GaN (gallium nitride), Be on the Ga site (Be_Ga), defect charge 0, electron spin 1/2, point symmetry close to C_3v
functional: PBEsol on HSE06 geometries
net spin on all the Be atoms: 0.00 electrons
net spin on all the Ga atoms: 0.00 electrons
net spin on all the N atoms: 0.99 electrons